First-principles data

[r2SCAN] oxygen vacancy with incorporated fluorine near the interface between amorphous SiO2 and the amorphous InGaZnO4 beneath it, d_int = 0.3 Å (in a-SiO2, from interface #1) (remark: one site in one model; a nearby site is lower; a lower state of another sort isn't counted; not checked against measurements): binding energy (positive if bound) relative to interstitial F 3.8 Å into the amorphous SiO2 (Fermi level at mid-gap of amorphous InGaZnO4) = 3.38 eV, binding energy (positive if bound) relative to interstitial F 3.8 Å into the amorphous SiO2 (Fermi level at the CBM of amorphous InGaZnO4) = 3.38 eV